Within r2SCAN, ScTi2Co3 (space group P4/mmm) is found to have a bulk elastic modulus of 141 GPa.